Li3 Mn3 O10 Ti2 [C2/m] | r2SCAN+U | net magnetic moment μ: 0.00 μB per atom
Bi1 C1 Y3 [Pm-3m] | DFT-r2SCAN | atomic volume: 23.8 Å³/atom